Simulation summary

- NiAl (space group Pm-3m), under a constant hydrostatic tension of 2 GPa, in tension along [100], other stresses relaxed, stress and strain counted from the hydrostatic state: DFT-r2SCAN (remark: past the first instability in r2SCAN) minimum acoustic wave modulus ρv_min² (40% strain in tension) -4.8 GPa, minimum acoustic wave modulus ρv_min² (42.5% strain in tension) -9.5 GPa, minimum acoustic wave modulus ρv_min² (47.5% strain in tension) -21.2 GPa, minimum acoustic wave modulus ρv_min² (52.5% strain in tension) -34.9 GPa
- GaF3(01-12) at its fivefold site, reaction Ga* + 3 F* + PEt3(g) → Ga vacancy + GaF3(PEt3)(g) at a top Ga atom (originally bonded to 5 F), 2.01 nm² cell: RPBE//r2SCAN+rVV10 (remark: not checked against measurements) ΔE_rxn per atom removed (overall reaction) 0.83 eV
- a free-standing (111) film of 5 cation layers cut from non-polar orthorhombic (Pbcn) Hf0.5Zr0.5O2, indexed on a 4.9 × 5.7 × 5.2 Å cell, Hf and Zr in alternate planes, with 2 × (O replaced by NH) on each face per 48 Å² cell: one-shot HSE06 on r2SCAN+rVV10 orbitals and geometries (remark: not checked against measurements; it may have no barrier to the lower form; only metastable) surface energy σ (mean of both faces, relative to the crystal and free NH3 and H2O at 0 K) 2.07 J/m^2, E_rel w.r.t. bulk monoclinic P21/c, NH3(g) and H2O(g) at 0 K 706.4 meV per cation
- aqueous cleavage of the Si-O bond of Si(NH2)(OH)2-OSiH3 (a cluster model of silicon oxynitride) by HO2⁻ (keeping its O-O bond), 3 further explicit waters, etchant at 1 mol/L, associative path: r2SCAN-D4/SMD//B3LYP-D4 (remark: this method missed its lab check) relative Gibbs energy of the pre-reactive complex (25 °C, separated reactants as zero) -14.7 kJ/mol, free energy of TS1 (Si–O formation with H transfer) relative to the isolated reactants at 25 °C 29.7 kJ/mol, ΔG(INT1, adduct) at 25 °C relative to separated reactants 4.4 kJ/mol, relative free energy of the second transition structure (H transfer) at 25 °C, with the sum of the isolated reactants set to zero 9.5 kJ/mol, ΔG of the second intermediate vs. separated reactants (adduct, 25 °C) -11.6 kJ/mol, Gibbs energy of the third activated complex (Si-O bond forming) minus the summed Gibbs energies of the individual reactants at 25 °C 23.7 kJ/mol
- bare zinc-blende ZnS(110), etch step SF4(g) → F (on 1 Zn) + SF3 (on 1 S and 1 Zn) (SF4 breaking its S-F bond), 1.22 nm² cell: ωB97M-V//r2SCAN+rVV10 (remark: not checked against measurements) activation energy Ea, referenced to the adsorbed state 1.58 eV, saddle-point energy relative to the separated reactants 0.98 eV, barrier height for the reverse reaction 0.97 eV, overall activation barrier (maximum energy increase from any state to a subsequent one) 1.58 eV
- low quartz (SiO2), complex formed by a Zr dopant on a Si site and a Zr dopant on a Si site, charge -1, spin 1/2, about C1 symmetry, nucleus: O with 2 Zr at 1.93 to 1.98 Å, 1.98 Å from the atom with the most spin: r2SCAN on HSE06 geometries (remark: a lower, rearranged state exists; in a test radical the isotropic part was over 25% off the all-electron value) ¹⁷O Fermi contact term -5.42 MHz, anisotropic ¹⁷O hyperfine coupling constant b (A∥ = a + 2b) -9.83 MHz
- pristine Mo(110), band of the C-H stretch of CH2 bonded to two Mo and O (the lower in wavenumber of 2 such; one mode per cell) at the reacting site after the step OMe* → H2C=O* + H* (earlier: OMe is adsorbed alone), 1.1 nm² cell: r2SCAN+rVV10 (remark: such values missed their lab check in r2SCAN+rVV10; the product may have lower forms) harmonic frequency 2491 cm⁻¹, Morse-corrected vibrational frequency 2354 cm⁻¹, harmonic wavenumber after deuteration (H → D) 1819 cm⁻¹
- amorphous mixed oxide of indium, gallium and zinc in the atomic proportions 2:1:1, In atom (bonded to 6 O; to 7 O without the defect; 2.37 Å from the defect) at an O vacancy with one H 3.4 Å away (charge -1; as H on metal; the missing O was bonded to 3 In and 1 Zn; the metals nearest to the vacant site are Ga at 1.6 Å, In at 1.7 Å, In at 2.4 Å, Zn at 3.0 Å and In at 3.6 Å): HSE06 on r2SCAN geometries (remark: such values missed their lab check, which had only other elements; a learned potential made the glass; metals trap two of the electrons, and in HSE06 such forms are almost never as stable as charge +1) ¹¹⁵In C_Q 185 MHz
- product complex of the gas-phase ligand exchange Pt(MeCp)(CH3)3 + TiCl4 → Pt(MeCp)(CH3)2Cl + Ti(CH3)Cl3, singlet: ωB97X-D3(BJ) relative entropy at 298 K and 1 bar (vs. separated reactants) -179.8 J/(mol K), Hirshfeld partial charge summed over the first reactant's atoms 0.30 e
- wurtzite-type Al0.67Sc0.33N with calcium substituted on 8.33% and silicon on 8.33% of the cation sites, stress-free, one quasi-random Al24Sc16Si4Ca4N48 cell, uniform polarization reversal through the layered hexagonal structure: r2SCAN+rVV10 mean displacement of the anion sublattice relative to the cation sublattice 1.055 Å, effective charge per anion over the polarization reversal path -3.05 e
- Ge vacancy near the Ge/Si(001) interface with the Ge pseudomorphic, 0.7 Å into the Ge from interface 1, at a site bonded to 2 Ge + 2 Si: TASK (remark: one site in one model; the same calculation in HSE06 missed its lab check) energy of the -1/-2 charge transition level above the valence-band maximum of germanium 0.14 eV
- amorphous In-Zn oxide (In:Zn = 1:2), Zn atom (bonded to 4 O; 2.95 Å from the defect) at interstitial H (charge -1; as H on metal; nearest metals Zn at 1.8 Å, In at 2.0 Å, In at 2.1 Å, Zn at 2.9 Å and Zn at 2.9 Å): HSE06 on r2SCAN geometries (remark: such values missed their lab check; a learned potential made the glass; usually not the lowest form at this charge; includes a lasting rearrangement of the glass; the sign means little, as η is near 1) ⁶⁷Zn C_Q -26.6 MHz